DFT results

According to PBEsol, In2Al4AsP3Sb2 (C2, monoclinic) has a longitudinal speed of sound in a polycrystal of 5.125 km/s, a transverse speed of sound in a polycrystal of 2.788 km/s and an elastic Debye temperature of 316.6 K.